Calculated properties

Formula, System, Functional, Remark, Result
clean GaN(000-1)-2×2 with Ga adatoms, "neutral P atom on N's site, 1.05 nm² cell", RPBE//r2SCAN+rVV10, r2SCAN+rVV10 missed its lab check, "E_seg (atomic layer 5 → adatom-bearing site in layer 1, negative = favorable) -1.65 eV; E_seg (atomic layer 5 → threefold site in layer 1, negative = favorable) -1.52 eV; fifth-to-third atomic layer segregation energy ΔE_seg (negative when energetically favored) -1.28 eV"
clean InN(0001)-(2×2) with In adatoms, "neutral Be atom on In's site, 1.30 nm² surface cell", HSE06-D3(BJ)//r2SCAN+rVV10, "r2SCAN+rVV10 missed its lab check; the polar slab has an unscreened field; the reference's carrier lies at the surface, so it depends on that one's depth", "E_seg (atomic layer 5 → adatom-bearing site in layer 1, negative = favorable) -1.11 eV; E_seg (atomic layer 5 → threefold site in layer 1, negative = favorable) -0.96 eV; fifth-to-third atomic layer segregation energy ΔE_seg (negative when energetically favored) -0.18 eV"
clean InN(0001)-(2×2) with In adatoms, "neutral Zn atom on In's site, 1.30 nm² surface cell", HSE06-D3(BJ)//r2SCAN+rVV10, "r2SCAN+rVV10 missed its lab check; includes a rearrangement of the surface; the polar slab has an unscreened field; the reference's carrier lies at the surface, so it depends on that one's depth", "E_seg (atomic layer 5 → adatom-bearing site in layer 1, negative = favorable) -0.96 eV"